formula; space group; case; method; remark; result
InGaAlAs₃; -; (100)-oriented film, thickness ≈ 8 Å, indexed as {100} in the underlying tetragonal cell, P substituted for the outermost As; r2SCAN+D3(BJ); -; ionization potential 5.46 eV
In₈O₁₁N; P1, triclinic; small pair separation; LDA; doubtful: the cells may differ in a second way, such as a distortion that only some of them made, so their differences needn't come from the stated change; interaction energy of the pair (negative for attraction) -0.146 eV
Ga2NAs; P3m1; neutral As vacancy, 36-atom cell, from the pure elements; SevenNet-l3i5 (machine-learned potential); -; formation energy 0.32 eV
La₂NiZnO₆; R3̄, rhombohedral; neutral Ni-on-Zn antisite (NiZn), 40 atoms per supercell, pure elements as reference; AM05; doubtful: it includes the strain energy of another functional's geometry; formation energy 1.02 eV